Computed values

compound; system; theory; remark; Arrhenius activation energy of molecular desorption at 250 °C [eV]; log10 k_des (k_des in s⁻¹) for desorption of the intact molecule at 150 °C; log10 k_des (k_des in s⁻¹) for desorption of the intact molecule at 250 °C; log10 k_des (k_des in s⁻¹) for desorption of the intact molecule at 350 °C
amorphous SiO2 with 4.1 OH per nm²; "HfCl4 adsorbed on a full inhibitor layer of (tert-butyl)(dimethylamino)dimethylsilane (bound by SiMe2(tBu)(NMe2) + H* → SiC6H15* + C2H7N; 2.1 per nm²), less one molecule per cell,, 1.45 nm² cell"; transition-state theory on rev-vdW-DF2//r2SCAN+rVV10; "not checked against measurements; one patch of a glass that a learned potential made; the slab has a lower form; with estimated vibrations"; 0.84; 8.0; 9.9; 11.2